## Ni1 Pd1 (R3̄m), same cell size and shape as NiCu
PET-OMat-S (machine-learned potential) results
remark: without LO-TO splitting
ω_max(Γ): 369 cm^-1

## Cd1 In2 O6 Sn1 (R3̄)
PBEsol results
remark: doubtful
static dielectric constant: 12.8

## Cu2 Sn2 Sr1 (C2/m)
r2SCAN+SOC results
enthalpy of formation: -0.38 eV atom⁻¹

## Pb1 Si1 Sn2 (R3m)
PET-OMAD-S (machine-learned potential) results
enthalpy of formation: 0.21 eV atom⁻¹

## Al2 Cu1 Ti1 (Imm2), same cell size and shape as CoCuAl₂
r2SCAN results
min. optical phonon freq. at Γ (imag. as negative): 204.4 cm^-1

## Pd2InCu3 (P4/mmm), on the lattice of Pd2AgCu3
PBEsol results
density of states within about 0.2 eV of the Fermi energy: 0.330 states/eV per atom
directionally averaged bare plasma frequency: 6.455 eV
ω_p (basal plane): 6.308 eV
unscreened plasma frequency along c: 6.739 eV
(ρλ)_avg over directions: 9.821 10⁻¹⁶ Ω m²
basal-plane ρλ: 9.919 10⁻¹⁶ Ω m²

## As1 Cd1 La1 O1 (P4/nmm)
r2SCAN results
mean atomic volume: 20.8 A^3/atom

## C6 Ti3 V1 Zr2 (P4/mmm)
PBEsol results
density of states within about 0.4 eV of the Fermi energy: 0.291 states/eV per atom
Hill-averaged shear modulus G_H: 176.1 GPa
polycrystalline Young's modulus (Hill): 429.1 GPa
stiffness matrix element C11: 480.4 GPa
stiffness matrix element C12: 155.4 GPa
stiffness matrix element C13: 114.9 GPa

## Fe1 O6 Sr2 Zr1 (Fm3̄m)
LDA+U results
calculated bandgap energy: 0.00 eV

## K4H2ClBr (P2/m), +3% biaxial strain in the (001) plane
r2SCAN results
remark: without LO-TO splitting
ω_max(Γ): 583 cm^-1

## Y3NiZn2Al3 (P-62m)
HSE06 results
density of states within about 0.2 eV of the Fermi energy: 0.460 states/eV per atom

## Al1 B1 N1 P1 (P3m1), biaxially strained by +1.5% in the (0001) plane
r2SCAN results
lattice parameter a: 3.205 Å
cell parameter along the c axis: 5.282 Å
volumetric mass density: 2.925 g cm⁻³
⟨d_NN⟩: 1.783 Å
minimum distance from P to its nearest neighbors: 1.996 Å
longest P–neighbour distance in the first coordination sphere: 1.996 Å